Calculated properties

Calculations on orthorhombic Cd2SeI2 (Cmc2_1) with the RPA on a reaction (on r2SCAN's orbitals) yield an energy to liberate solid I (RPA) of 1.04 eV per I atom. Calculations on trigonal SnCa2I3 (P3m1) (reaction: release_I) with the RPA on a reaction (on r2SCAN's orbitals) yield an energy to liberate solid I (RPA) of 2.08 eV per I atom.